Simulation summary

With HSE06 ΔSCF on r²SCAN geometries, we obtain for an O atom (neighbours Ga at 1.91 Å (which has 4 O), In at 2.14 Å (5 O), Zn at 2.20 Å (3 O), In at 2.21 Å (4 O); 2.54 Å from the defect) at an O vacancy holding one H (charge +1; as H on metal; the missing O was bonded to 1 In, 1 Ga and 2 Zn; nearest metals Zn at 1.7 Å, Zn at 1.9 Å, Ga at 2.2 Å, In at 2.5 Å and Zn at 3.1 Å) in amorphous InGaZnO4 of low density (4.75 g/cm³) (remark: not checked against measurements; a learned potential made the glass; without the cell's charged background, about 0.2 eV higher per unit of positive charge) a core-level O 1s binding-energy shift (relative to its element's mean in the defect-free film) of 0.85 eV.